Simulation summary

the reaction AlH(CH3)2* → AlH(CH3)* + CH3* on Al/Rh-terminated RhAl(110) precovered with 15.8 Al per nm², 1.01 nm² cell
functional: RPBE//rev-vdW-DF2
remark: the surface itself rearranges; the clean surface's value is doubtful
energy of the transition state less that on the clean surface, both relative to the gas: 0.53 eV

on-surface decomposition of Mo(N(CH3)2)4* to Mo(N(CH3)2)3* and N(CH3)2* on Mo(110) with an Si coverage of 11.4 per nm², 1.75 nm² cell
functional: rev-vdW-DF2
remark: this method missed its lab check on clean surfaces' barriers; the surface itself rearranges; DFT didn't follow the whole path; it binds differently on the clean surface
energy of the transition state less that on the clean surface, both relative to the gas: 2.76 eV

the reaction CH3CH(CH3)OH* → CH3CH(CH3)O* + H* on Ir(111) precovered with 1.9 (EtCp) per nm², 1.61 nm² cell
functional: optB88-vdW//rev-vdW-DF2
remark: the same calculation in rev-vdW-DF2 missed its lab check on clean surfaces' barriers; it binds differently on the clean surface; the clean surface's cell may differ in width
energy of the transition state less that on the clean surface, both relative to the gas: -0.11 eV

Si2H6* + Cl* → SiH3SiH2* + HCl* step on Si-terminated CoSi2(111) bearing a Cl precoverage of 9.0 atoms per nm², 1.12 nm² cell
functional: r2SCAN+rVV10//rev-vdW-DF2
remark: the same calculation in rev-vdW-DF2 missed its lab check on clean surfaces' barriers; the barrier may be too high, as the path starts above the reactants' lowest state; the surface itself rearranges; the layer rearranges into a higher form than its reference, and a lower one may exist; may include a further rebuilding of the surface; it binds differently on the clean surface
energy of the transition state less that on the clean surface, both relative to the gas: 2.76 eV

reaction Cu(P(CH3)3)(Cp)* → Cu(P(CH3)3)* + (Cp)* on Al-terminated θ-CuAl2(001) precovered with 6.6 CH3 per nm², 1.83 nm² cell
functional: r2SCAN+rVV10//rev-vdW-DF2
remark: the same calculation in rev-vdW-DF2 missed its lab check on clean surfaces' barriers; the saddle has no imaginary mode on a rigid slab; the surface itself rearranges; the layer rearranges into a higher form than its reference, and a lower one may exist; it binds differently on the clean surface
energy of the transition state less that on the clean surface, both relative to the gas: 1.38 eV

the reaction Ta(CH3)3Cl2* → Ta(CH3)3Cl* + Cl* on Si-terminated TaSi2(10-12) precovered with 6.5 CH3 per nm², 1.53 nm² cell
functional: rev-vdW-DF2
remark: this method missed its lab check on clean surfaces' barriers; the saddle has no imaginary mode on a rigid slab; the surface itself rearranges; the layer rearranges into a higher form than its reference, and a lower one may exist; it binds differently on the clean surface
energy of the transition state less that on the clean surface, both relative to the gas: 2.34 eV

reaction RuCp2* → Ru(cyclo[CCHCHCHCH])(Cp)* + H* on Ru(0001) precovered with 3.8 CO per nm², 1.59 nm² cell
functional: RPBE//rev-vdW-DF2
energy of the transition state less that on the clean surface, both relative to the gas: -0.03 eV

elementary reaction SiHCl3* → SiCl3* + H* on the Si-terminated (111) surface of C54-phase TiSi2 at a preadsorbed Cl coverage of 10.3 nm⁻², 1.36 nm² cell
functional: rev-vdW-DF2
remark: this method missed its lab check on clean surfaces' barriers; the layer has a lower arrangement that the search missed; the barrier may be too high, as the path starts above the reactants' lowest state; the surface itself rearranges; counts from the reactant's rearranged layer; the top may be too high, as its layer is in a higher form than the reactant's; may include a further rebuilding of the surface; a lower path, on which other bonds change too, may exist; the clean surface's value is doubtful
energy of the transition state less that on the clean surface, both relative to the gas: 2.04 eV

reaction Ru(acac)2(CO)2* → Ru(acac)2(CO)* + CO* on Al-terminated RuAl(100) precovered with 2.5 CH3 per nm², 1.61 nm² cell, acac: acetylacetonate
functional: r2SCAN+rVV10//rev-vdW-DF2
remark: the same calculation in rev-vdW-DF2 missed its lab check on clean surfaces' barriers; the clean surface was searched harder than the layer; it binds differently on the clean surface
energy of the transition state less that on the clean surface, both relative to the gas: -1.41 eV

reaction chd* → cyclo[CH2CHCHCHCHCH]* + H* on Rh(111) precovered with 11.9 H per nm², 1.01 nm² cell, chd: 1,3-cyclohexadiene
functional: rev-vdW-DF2
remark: this method missed its lab check on clean surfaces' barriers; the clean surface's value is doubtful
energy of the transition state less that on the clean surface, both relative to the gas: 0.66 eV

reaction Ni(CH2CHCH2)(Cp)* → Ni(CH2CHCH2)* + (Cp)* on Si-terminated NiSi2(111) precovered with 5.2 H per nm², 1.15 nm² cell
functional: RPBE//rev-vdW-DF2
remark: DFT didn't follow the whole path; the clean surface's value is doubtful
energy of the transition state less that on the clean surface, both relative to the gas: 0.30 eV

the reaction Rh(CH2CHCH2)(CO)2* → Rh(CH2CHCH)(CO)2* + H* on Si-terminated MnP-type RhSi(011) (axes b < a < c) precovered with 12.6 Si per nm², 1.58 nm² cell
functional: rev-vdW-DF2
remark: this method missed its lab check on clean surfaces' barriers; the surface itself rearranges; the search may have missed a lower arrangement of the layer; it binds differently on the clean surface
energy of the transition state less that on the clean surface, both relative to the gas: 0.75 eV

the reaction SiH3Cl* → SiH2Cl* + H* on Si-terminated PtSi(011) (axes b < a < c) precovered with 3.8 CH3 per nm², 1.58 nm² cell
functional: optB88-vdW//rev-vdW-DF2
remark: the same calculation in rev-vdW-DF2 missed its lab check on clean surfaces' barriers; it binds differently on the clean surface
energy of the transition state less that on the clean surface, both relative to the gas: -0.15 eV

reaction Ni(PF3)4* → Ni(PF3)3* + PF3* on Ni/Si-terminated NiSi(111) precovered with 1.9 PF3 per nm², 1.54 nm² cell
functional: RPBE//rev-vdW-DF2
remark: the clean surface was searched harder than the layer
energy of the transition state less that on the clean surface, both relative to the gas: 0.56 eV

bond scission in Al(C2H5)3* giving Al(C2H5)2* and C2H5* on the Al-terminated (110) facet of Al3Ta bearing 17.2 Al adatoms per nm², 1.4 nm² cell
functional: optB88-vdW//rev-vdW-DF2
remark: the same calculation in rev-vdW-DF2 missed its lab check on clean surfaces' barriers; the surface itself rearranges; the clean surface's value is doubtful
energy of the transition state less that on the clean surface, both relative to the gas: 0.43 eV

the reaction AlH(CH3)2* → Al(CH3)2* + H* on Al/Sc-terminated Al3Sc(111) precovered with 8.6 Cl per nm², 1.16 nm² cell
functional: optB88-vdW//rev-vdW-DF2
remark: the same calculation in rev-vdW-DF2 missed its lab check on clean surfaces' barriers; the saddle has no imaginary mode on a rigid slab; the layer rearranges into a higher form than its reference, and a lower one may exist; it binds differently on the clean surface
energy of the transition state less that on the clean surface, both relative to the gas: 0.27 eV

the reaction Ti(N(CH3)2)2Cl2* → Ti(N(CH3)2)Cl2* + N(CH3)2* on Al-terminated γ-TiAl(110) precovered with 5.8 C2H5 per nm², 1.37 nm² cell
functional: optB88-vdW//rev-vdW-DF2
remark: the same calculation in rev-vdW-DF2 missed its lab check on clean surfaces' barriers; the surface itself rearranges; the layer rearranges into a higher form than its reference, and a lower one may exist; may include a further rebuilding of the surface; only an estimate, as no saddle converged; it binds differently on the clean surface
energy of the transition state less that on the clean surface, both relative to the gas: 4.16 eV

the reaction AlH(CH3)2* → AlH(CH3)* + CH3* on Al-terminated Al3Ti(110) precovered with 3.6 CH3CH(CH3)O per nm², 1.4 nm² cell
functional: r2SCAN+rVV10//rev-vdW-DF2
remark: the same calculation in rev-vdW-DF2 missed its lab check on clean surfaces' barriers; the layer rearranges into a higher form than its reference, and a lower one may exist; only an estimate, as no saddle converged; the clean surface's value is doubtful
energy of the transition state less that on the clean surface, both relative to the gas: 0.54 eV

decomposition of surface-bound Si3H8 to surface-bound SiH3SiHSiH3 and H on Si-terminated IrSi(011) (b < a < c) bearing an Si precoverage of 7.6 per nm², 1.57 nm² cell
functional: r2SCAN+rVV10//rev-vdW-DF2
remark: the same calculation in rev-vdW-DF2 missed its lab check on clean surfaces' barriers; it binds differently on the clean surface; the clean surface's value is doubtful
energy of the transition state less that on the clean surface, both relative to the gas: 0.21 eV

the reaction Co(CH2CHCH2)(CO)3* + H* → Co(CO)3* + CH3CHCH2* on Co/Si-terminated CoSi(100) precovered with 15.4 H per nm², 1.56 nm² cell
functional: rev-vdW-DF2
remark: this method missed its lab check on clean surfaces' barriers; the clean surface's value is doubtful; the barrier may be too low, as DFT didn't follow the whole path; only an estimate, as no saddle converged; the clean surface's cell may differ in width; further bonds break past the saddle; it binds differently on the clean surface
energy of the transition state less that on the clean surface, both relative to the gas: 1.53 eV

the reaction HBr* → Br* + H* on Si-terminated NbSi2(10-12) precovered with 6.5 Br per nm², 1.53 nm² cell
functional: RPBE//rev-vdW-DF2
remark: the surface itself rearranges; the clean surface's value is doubtful
energy of the transition state less that on the clean surface, both relative to the gas: 0.96 eV

dissociation of adsorbed SiH3CH3 into adsorbed CH3 and SiH3 on the Si-terminated (112) surface of tetragonal MoSi2 carrying 16.9 Si adatoms per nm², 1.24 nm² cell
functional: r2SCAN+rVV10//rev-vdW-DF2
remark: the same calculation in rev-vdW-DF2 missed its lab check on clean surfaces' barriers; the layer has a lower arrangement that the search missed; the surface itself rearranges; counts from the reactant's rearranged layer; the top may be too high, as its layer is in a higher form than the reactant's; the clean surface was searched harder than the layer
energy of the transition state less that on the clean surface, both relative to the gas: 0.16 eV

reaction Ni(Me-amd)2* → Ni(Me-amd)* + Me-amd* on Al/Ni-terminated NiAl(110) precovered with 7.3 CH3 per nm², 1.64 nm² cell, Me-amd: N,N'-dimethylacetamidinate
functional: rev-vdW-DF2
remark: this method missed its lab check on clean surfaces' barriers; it binds differently on the clean surface
energy of the transition state less that on the clean surface, both relative to the gas: 2.23 eV

reaction H2* + Cl* → HCl* + H* on Ni-terminated δ-Ni2Si(100) (axes b < a < c) precovered with 5.7 Cl per nm², 1.05 nm² cell
functional: rev-vdW-DF2
remark: this method missed its lab check on clean surfaces' barriers; the clean surface's value is doubtful
energy of the transition state less that on the clean surface, both relative to the gas: 0.31 eV

SiH4(a) → SiH3(a) + H(a) on Si-terminated t-WSi2(112) predosed to a coverage of 6.4 Br atoms/nm², 1.24 nm² cell
functional: rev-vdW-DF2
remark: this method missed its lab check on clean surfaces' barriers; the layer has a lower arrangement that the search missed; the surface itself rearranges; it binds differently on the clean surface
energy of the transition state less that on the clean surface, both relative to the gas: 0.37 eV